Computed values

At the EAM (force field) level, the Co-Pt compound Co₃Pt₅ (space group No. 123) shows a G_Hill of 71.84 GPa, a VRH Young's modulus of 196.8 GPa, a c11 of 372.6 GPa, a c12 of 186.1 GPa, a c13 of 221.6 GPa and a c33 of 277.1 GPa.
According to DFT (r2SCAN), KO₂Cl (space group No. 63) has a G_Hill of 9.92 GPa, a VRH Young's modulus of 26.17 GPa, a Hill-averaged Poisson ratio of 0.320, a longitudinal wave velocity of the polycrystalline aggregate of 3.874 km/s and a transverse acoustic velocity vT in polycrystalline form of 1.994 km/s.
At the MACE-MPA-0 (machine-learned potential) level, zinc tin selenide (ZnSnSe₃) (space group No. 148) shows a G_Hill of 10.60 GPa, a VRH Young's modulus of 28.18 GPa, a c11 of 88.39 GPa, a c12 of 39.28 GPa, a c13 of 10.27 GPa and a c33 of 21.69 GPa.
At the PET-OMat-S (machine-learned potential) level, hafnium ruthenium palladium phosphide (Hf₂RuPdP₂) (space group No. 115) shows a G_Hill of 52.79 GPa, a VRH Young's modulus of 140.9 GPa, a c11 of 232.7 GPa, a c12 of 81.61 GPa, a c13 of 117.8 GPa and a c33 of 177.9 GPa.
According to PET-OMat-S (machine-learned potential), hafnium vanadium oxide (HfVO₄) (space group No. 12) has a G_Hill of 52.25 GPa, a VRH Young's modulus of 140.7 GPa, a Hill-averaged Poisson ratio of 0.346, a longitudinal wave velocity of the polycrystalline aggregate of 6.049 km/s, a transverse acoustic velocity vT in polycrystalline form of 2.936 km/s and a θD from the mean sound velocity of 413.6 K.
According to PET-OMat-S (machine-learned potential), Sc₃SbTe₂ (space group No. 15) has a G_Hill of 28.22 GPa, a VRH Young's modulus of 73.36 GPa, a highest phonon frequency at q = 0 for the cell used in the calculation of 213.9 cm-1, an E − E(Immm ordering) of -0.193 meV/atom, a Hill-averaged Poisson ratio of 0.300 and a longitudinal wave velocity of the polycrystalline aggregate of 4.228 km/s.
According to SG4, Nb3ZnIn2 (space group P4/mmm) (on the lattice of Zr3ZnIn2) has a G_Hill of 42.96 GPa, a VRH Young's modulus of 109.3 GPa, a c11 of 151.4 GPa, a c12 of 30.11 GPa, a c13 of 55.17 GPa and a c33 of 137.0 GPa.
According to SevenNet-l3i5 (machine-learned potential), La₃SO₃ (space group No. 148) has a G_Hill of 35.01 GPa, a VRH Young's modulus of 91.18 GPa, a c11 of 131.8 GPa, a c12 of 67.25 GPa, a c13 of 45.27 GPa and a c33 of 117.0 GPa.
According to SevenNet-0 (machine-learned potential), the Fe-Pt-Ni compound Fe₆Pt₅Ni (space group No. 71) has a G_Hill of 41.73 GPa, a VRH Young's modulus of 113.2 GPa, a Hill-averaged Poisson ratio of 0.356, a longitudinal wave velocity of the polycrystalline aggregate of 3.648 km/s, a transverse acoustic velocity vT in polycrystalline form of 1.723 km/s and a θD from the mean sound velocity of 242.6 K.
At the BEEF-vdW level, lead(II) selenide (PbSe) (space group No. 186) (remark: doubtful: it relaxed to a cell whose proportions differ from the given one's by over 8%) shows a G_Hill of 6.65 GPa, a VRH Young's modulus of 16.93 GPa, a c11 of 39.36 GPa, a c12 of 14.18 GPa and a c13 of 6.21 GPa. As measured, PbSe (Fm-3m) has a Young's modulus of 65.2 GPa (300 K, from measured sound speeds, ultrasonic pulse-echo). As measured, PbSe (rock salt, Fm-3m) has a shear modulus of 25.3 GPa (ultrasonic sound velocity).
At the PET-OMat-S (machine-learned potential) level, scandium bismuth sulfide (ScBiS₃) (space group No. 2) (P-1 order with 75% unlike pairs) shows a G_Hill of 19.28 GPa, a VRH Young's modulus of 49.27 GPa, a highest phonon frequency at q = 0 for the cell used in the calculation of 314.1 cm-1, an E − E(P21/m ordering) of 39.80 meV/atom, a Hill-averaged Poisson ratio of 0.278 and a longitudinal wave velocity of the polycrystalline aggregate of 3.701 km/s.
At the PET-MAD-S 1.6 (machine-learned potential) level, Ru2As3Bi (space group Pm) shows a G_Hill of 98.81 GPa, a VRH Young's modulus of 240.5 GPa, a Hill-averaged Poisson ratio of 0.217, a longitudinal wave velocity of the polycrystalline aggregate of 5.388 km/s, a transverse acoustic velocity vT in polycrystalline form of 3.240 km/s and a θD from the mean sound velocity of 402.0 K.
At the DFT (r2SCAN) level, In₅AlP₄Sb₂ (space group No. 156) (on the lattice of In5AlAs4Sb2) shows a G_Hill of 27.86 GPa, a VRH Young's modulus of 68.73 GPa, a c11 of 81.73 GPa, a c12 of 24.88 GPa, a c13 of 19.12 GPa and a c33 of 97.59 GPa.
At the MACE-MPA-0 (machine-learned potential) level, the Pd-Sn compound Pd₅Sn₂ (space group No. 123) shows a G_Hill of 40.65 GPa, a VRH Young's modulus of 109.8 GPa, a c11 of 158.9 GPa, a c12 of 94.64 GPa, a c13 of 111.8 GPa and a c33 of 151.0 GPa.
According to MACE-MPA-0 (machine-learned potential), the Ti-V compound Ti₃V₂ (space group No. 166) has a G_Hill of 32.31 GPa, a VRH Young's modulus of 87.80 GPa, a c11 of 157.3 GPa, a c12 of 76.29 GPa, a c13 of 84.37 GPa and a c33 of 130.4 GPa.
At the PET-MAD-S 1.6 (machine-learned potential) level, the Au-Cu-In-Sn compound AuCuIn₂Sn₄ (space group No. 156) shows a G_Hill of 14.97 GPa, a VRH Young's modulus of 41.44 GPa, a c11 of 83.66 GPa, a c12 of 48.66 GPa, a c13 of 47.62 GPa and a c33 of 83.21 GPa.